Computed values

CaLa3Mg4 (Pmmm) by r²SCAN -> average volume of calcium atoms by Bader partitioning 18.1 Å^3, average volume of lanthanum atoms by Bader partitioning 33.4 Å^3, average volume of magnesium atoms by Bader partitioning 33.6 Å^3
La2MgPt3P4 (P-4m2) by r²SCAN -> average volume of lanthanum atoms by Bader partitioning 20.8 Å^3, average volume of magnesium atoms by Bader partitioning 5.7 Å^3, average volume of platinum atoms by Bader partitioning 21.0 Å^3, average volume of phosphorus atoms by Bader partitioning 18.7 Å^3
Hg3Cd3Sb2Br6 (P-3m1) by r2SCAN+rVV10 -> average volume of mercury atoms by Bader partitioning 29.5 Å^3, average volume of cadmium atoms by Bader partitioning 21.2 Å^3, average volume of antimony atoms by Bader partitioning 32.4 Å^3, average volume of bromine atoms by Bader partitioning 35.7 Å^3
MnPd9Sb2 (P4/mmm) by r²SCAN -> average volume of manganese atoms by Bader partitioning 11.3 Å^3, average volume of palladium atoms by Bader partitioning 16.0 Å^3, average volume of antimony atoms by Bader partitioning 16.9 Å^3
ZrAgZnSn (Pmmm) by r²SCAN -> average volume of zirconium atoms by Bader partitioning 15.6 Å^3, average volume of silver atoms by Bader partitioning 20.4 Å^3, average volume of zinc atoms by Bader partitioning 16.8 Å^3, average volume of tin atoms by Bader partitioning 23.5 Å^3
BaCa2SnI8 (P2/m) by r2SCAN+rVV10 -> average volume of barium atoms by Bader partitioning 29.1 Å^3, average volume of calcium atoms by Bader partitioning 14.9 Å^3, average volume of tin atoms by Bader partitioning 25.4 Å^3, average volume of iodine atoms by Bader partitioning 54.1 Å^3
Ag4Ni3Sb2O10 (C2/m) by r2SCAN+U -> average volume of silver atoms by Bader partitioning 21.0 Å^3, average volume of nickel atoms by Bader partitioning 8.9 Å^3, average volume of antimony atoms by Bader partitioning 9.1 Å^3, average volume of oxygen atoms by Bader partitioning 12.5 Å^3
LaIr2Sn2 (P4/nmm) by r²SCAN -> average volume of lanthanum atoms by Bader partitioning 22.0 Å^3, average volume of iridium atoms by Bader partitioning 25.0 Å^3, average volume of tin atoms by Bader partitioning 18.8 Å^3
rocksalt manganese(II) sulfide by r²SCAN -> average volume of manganese atoms by Bader partitioning 11.2 Å^3, average volume of sulfur atoms by Bader partitioning 23.3 Å^3
AgCo5Se8 (Cm) by r²SCAN -> average volume of silver atoms by Bader partitioning 24.7 Å^3, average volume of cobalt atoms by Bader partitioning 10.4 Å^3, average volume of selenium atoms by Bader partitioning 22.3 Å^3
Rh3PtGa4 (I4/mmm) by r²SCAN -> average volume of rhodium atoms by Bader partitioning 16.3 Å^3, average volume of platinum atoms by Bader partitioning 18.7 Å^3, average volume of gallium atoms by Bader partitioning 10.9 Å^3
ScZn2Ga (Cmcm) by r²SCAN -> average volume of scandium atoms by Bader partitioning 12.4 Å^3, average volume of zinc atoms by Bader partitioning 17.8 Å^3, average volume of gallium atoms by Bader partitioning 19.8 Å^3